| Formula | Space group | Case | Functional | Half the trace of the surface stress tensor (tensile positive) [N/m] |
|---|---|---|---|---|
| hexagonal Zr2Ta3Ir(10-11) slab | P6_3/mmc | half a layer of Ir termination above Ta | r²SCAN | 2.5 |
| orthorhombic SrSn(110) slab | Cmcm | Sr termination above Sn | r²SCAN | 0.4 |
| Ruddlesden–Popper Sr3Ru2O7(001) slab | Ccce | 2 O termination above Sr3Ru2O3 | r²SCAN | 0.4 |
| rhombohedral Sc4AgGaAl2(10-11) slab | R-3m | half a layer of Ag termination above Sc | r²SCAN | 1.6 |
| C6H6Cl2FeN2S2 | C2/c | (001) surface, ending in S over H | r²SCAN+rVV10 | 0.1 |
| B33 TiNi(001) slab | Cmcm | TiNi termination above TiNi | r²SCAN | 1.3 |
| tetragonal Ag2ZrF6(101) slab | P4_2/mnm | AgF termination above F | r²SCAN | -0.1 |
| tetragonal CaPd2As2(001) slab | I4/mmm | half a layer of Ca termination above As | r²SCAN | 1.0 |
| Sr2Ta2O7 | Cmc21 | (010) surface, ending in Sr over O | r²SCAN | 0.1 |
| trigonal GaGeSb(10-10) slab | P-3m1 | half a layer of Ga termination above GeSb | r²SCAN+rVV10 | 1.6 |
| orthorhombic NbCoAs(001) slab | Pnma | Nb termination above As | r²SCAN | 3.1 |
| rhombohedral Zr6ON(10-10) slab | R-3 | Zr6ON termination above Zr6ON | r²SCAN | 1.9 |
| orthorhombic K2PtTe2(011) slab | Immm | K termination above Te | r²SCAN+rVV10 | 0.3 |
| monoclinic AgPtF5(13-1) slab | C2/c | half a layer of F termination above F, half a layer of F and F | r²SCAN | -0.2 |
| orthorhombic NH4LiSO4(010) slab | Pna2_1 | H termination above H, NO and 2 H | r²SCAN | 0.0 |
| monoclinic Ru2Si(20-1) slab | C2/m | RuSi termination above Ru | r²SCAN | 4.2 |
| orthorhombic ZrWMo(110) slab | Imma | half a layer of WMo termination above Zr | r²SCAN | 3.2 |
| orthorhombic Ba3Pt4In4(011) slab | Immm | Ba termination above In and Pt | r²SCAN | 1.5 |
| cubic NbCoRuZn(100) slab | F-43m | half a layer of NbZn termination above CoRu | r²SCAN | 3.8 |
| LiHSeO3 | P212121 | (001) surface, ending in O over H | r²SCAN | 0.2 |
| orthorhombic TaMnIrPt(111) slab | Pmmm | TaMnIrPt termination above TaMnIrPt | r²SCAN | 2.5 |
| orthorhombic EuCuIn4(112) slab | Cmcm | In termination above Cu | r²SCAN | 1.2 |
| ZnSc2Se4 spinel(111) slab | - | half a layer of Sc termination above Zn | r²SCAN | -0.3 |
| L21 Co2MnSb(100) slab | - | half a layer of MnSb termination above 2 Co | r²SCAN | 2.4 |